Computed values

Q: What does DFT (r2SCAN) give for a NiBiO4(100) slab (I4_1md, no. 109) (10.0 Å film)?
A: The mean nearest-neighbor separation is 1.918 Å, the film thickness measured between the outermost atomic centers is 9.227 Å and the shortest interatomic distance d_min is 1.834 Å.

Task: estimate the DFT (r2SCAN) result for the (110) surface of Hf5Ru4In (P4/mmm) (9.0 Å film).
Answer: mean nearest-neighbor separation 2.741 Å, film thickness measured between the outermost atomic centers 7.051 Å and shortest interatomic distance d_min 2.594 Å

Task: estimate the DFT (r2SCAN) result for a MoSi2-type Au2Al(100) slab (8.3 Å film).
Answer: mean nearest-neighbor separation 2.646 Å, film thickness measured between the outermost atomic centers 6.550 Å and shortest interatomic distance d_min 2.623 Å

Task: estimate the DFT-PBEsol result for a PdCo2NiGe2(11-20) slab (P3m1, no. 156) (4.0 Å film).
Answer: mean nearest-neighbor separation 2.389 Å, film thickness measured between the outermost atomic centers 2.350 Å and shortest interatomic distance d_min 2.298 Å

Q: What does DFT (r2SCAN) give for a BaMg2AgSi(100) slab (I4mm, no. 107) (9.1 Å film)?
A: The mean nearest-neighbor separation is 2.807 Å, the film thickness measured between the outermost atomic centers is 6.839 Å and the shortest interatomic distance d_min is 2.571 Å.

Task: estimate the DFT (r2SCAN) result for the (100) surface of Nb4Ru5Ni (C2/m) (13.4 Å film).
Answer: mean nearest-neighbor separation 2.578 Å, film thickness measured between the outermost atomic centers 12.02 Å and shortest interatomic distance d_min 2.521 Å

Task: estimate the DFT (r2SCAN) result for a Zr4CoAg(101) slab (P4/mcc, no. 124) (4.1 Å film).
Answer: mean nearest-neighbor separation 2.537 Å, film thickness measured between the outermost atomic centers 2.751 Å and shortest interatomic distance d_min 2.351 Å

Q: What does DFT (r2SCAN) give for a NbPdGa(110) slab (I4mm, no. 107) (6.1 Å film)?
A: The mean nearest-neighbor separation is 2.589 Å, the film thickness measured between the outermost atomic centers is 4.603 Å and the shortest interatomic distance d_min is 2.469 Å.

Task: estimate the DFT-PBEsol result for the (010) surface of RbK2SnSb3 (Cm) (8.6 Å film).
Answer: mean nearest-neighbor separation 3.103 Å, film thickness measured between the outermost atomic centers 8.007 Å and shortest interatomic distance d_min 2.704 Å

Task: estimate the DFT (r2SCAN) result for a BaCaF2(10-10) slab (R-3m, no. 166) (7.5 Å film).
Answer: mean nearest-neighbor separation 2.287 Å, film thickness measured between the outermost atomic centers 6.917 Å and shortest interatomic distance d_min 2.120 Å

Task: estimate the DFT (r2SCAN) result for a V10Mn(001) slab (C2/m, no. 12) (4.9 Å film) (remark: doubtful).
Answer: mean nearest-neighbor separation 2.402 Å, film thickness measured between the outermost atomic centers 4.224 Å and shortest interatomic distance d_min 2.292 Å

Task: estimate the DFT (r2SCAN) result for the (001) surface of YPdGa (Pnma) (15.0 Å film).
Answer: mean nearest-neighbor separation 2.667 Å, film thickness measured between the outermost atomic centers 13.84 Å and shortest interatomic distance d_min 2.523 Å